compound; symmetry; theory; interband ε2 (3 eV); interband ε2 (5 eV)
La2AuAl7; P-4m2; r2SCAN meta-GGA; 18; 7.2